With CCSD(T)//PBE0-D3(BJ), we obtain for the gas-phase reaction In(OMe)3 + H2O → In(OH)(OMe)2 + MeOH (remark: not checked against measurements) a reaction enthalpy at 298 K of -3.4 kJ/mol.
Calculations on the gas-phase reaction Sn(OMe)4 + HF → SnF(OMe)3 + MeOH with PBE0-D3(BJ) (remark: not checked against measurements) yield a reaction enthalpy at 298 K of -32.6 kJ/mol and a reaction entropy at 298 K and 1 bar of 24 J/(mol K).
Calculations on the gas-phase reaction SiCl2I2 → SiCl2I + I with ωB97M-V//PBE0-D3(BJ) yield a reaction enthalpy at 298 K of 283.0 kJ/mol.
With RPBE//PBE0-D3(BJ), we obtain for the gas-phase reaction Al(CH3CH(CH2)CH3)2(acac) → AlH(CH3CH(CH2)CH3)(acac) + CH3C(CH2)CH3 (acac: acetylacetonate) (remark: the same calculation in ωB97M-V missed its lab check) a reaction enthalpy at 298 K of 60.5 kJ/mol.
Calculations on the gas-phase reaction Cu(NEt2) → Cu(NHEt) + C2H4 with ωB97M-V//PBE0-D3(BJ) (remark: not checked against measurements) yield a reaction enthalpy at 298 K of 80.3 kJ/mol, a Gibbs energy of reaction at 298 K and 1 bar of 31 kJ/mol, a Gibbs energy of reaction at 500 K and 1 bar of -4 kJ/mol and a Gibbs energy of reaction at 700 K and 1 bar of -38 kJ/mol.
Calculations on the gas-phase reaction SrCp2 + HF → SrCpF + CpH with r²SCAN-D4//PBE0-D3(BJ) (remark: not checked against measurements) yield a reaction enthalpy at 298 K of -3.6 kJ/mol.
With optB88-vdW//PBE0-D3(BJ), we obtain for the gas-phase reaction Mo((CH3)3CN)2(N(CH3)2)2 → Mo((CH3)3CN)(N(CH3)2)2 + (CH3)3CN (remark: not checked against measurements; a ground state's spin is unsure; a species has a lower, rearranged form) a reaction enthalpy at 298 K of 495.6 kJ/mol.
With r²SCAN-D4//PBE0-D3(BJ), we obtain for the gas-phase reaction Al(CH3CH(CH2)CH3)2(acac) → Al(CH3CH(CH2)CH3)(acac) + CH3CH(CH2)CH3 (acac: acetylacetonate) (remark: not checked against measurements) a reaction enthalpy at 298 K of 287.4 kJ/mol.
With ωB97M-V//PBE0-D3(BJ), we obtain for the gas-phase reaction AlHCl2 → AlCl + HCl (remark: this method missed its lab check) a reaction enthalpy at 298 K of 204.3 kJ/mol.
Calculations on the gas-phase reaction Hf(CH3)2Cp2 → Hf(CH2)Cp2 + CH4 with PBE0-D3(BJ) (remark: not checked against measurements) yield a reaction enthalpy at 298 K of 172.9 kJ/mol and a reaction entropy at 298 K and 1 bar of 131 J/(mol K).
Calculations on the gas-phase reaction MoO2Br2 + Si(CH3)(OSiH3)3 → MoO(OSi(OSiH3)3)(CH3)Br2 (second reactant: a molecular model of a methyl; surface modeled: a low-k organosilicate) with r²SCAN-D4//ωB97X-D3(BJ) (remark: not checked against measurements) yield a reaction enthalpy at 298 K of -24.6 kJ/mol.
With ωB97M(2)//PBE0-D3(BJ), we obtain for the gas-phase reaction RhCl(cod) + H2 → RhH(cod) + HCl (cod: 1,5-cyclooctadiene) (remark: not checked against measurements) a reaction enthalpy at 298 K of 131.6 kJ/mol.